DFT results

double perovskite Gd2MgTiO6 by r²SCAN -> mean Bader basin volume V_Bader of Gd 14.0 Å3, mean Bader basin volume V_Bader of Mg 4.4 Å3, mean Bader basin volume V_Bader of Ti 6.7 Å3, mean Bader basin volume V_Bader of O 12.7 Å3
monoclinic Cd1 Na2 Pu1 Se4 (P2/m) by r2SCAN+rVV10 -> mean Bader basin volume V_Bader of Na 9.5 Å3, mean Bader basin volume V_Bader of Cd 18.0 Å3, mean Bader basin volume V_Bader of Pu 19.9 Å3, mean Bader basin volume V_Bader of Se 35.2 Å3